Calculated properties

1. NiVZr (Amm2, orthorhombic): r2SCAN unscreened plasma frequency 1.94 eV, vF,rms 1.47 ×10⁵ m/s, ρλ 21.4 ×10⁻¹⁶ Ω m², minimum plasma frequency 1.76 eV, maximum plasma frequency 2.10 eV, resistivity–mean free path product along the best axis 18.2 ×10⁻¹⁶ Ω m²
2. C15H11AsOS2 (Cc): r²SCAN+rVV10 m* of holes at 4° from the c-axis 7.8 m0, effective mass of holes at 4° to the bc-plane normal 24 m0
3. CoBaSbO5 (C2/c, monoclinic): r²SCAN+U shifted to the HSE06 gap n∞ 1.99, ε_inf 3.96, real refractive index (589 nm) 2.07, long-wavelength refractive-index anisotropy 0.134, 589 nm birefringence 0.163, Abbe number Vd 14
4. Sc4Fe2Ga5 (P2/m): r2SCAN largest sphere-integrated spin magnetisation 2.24 μB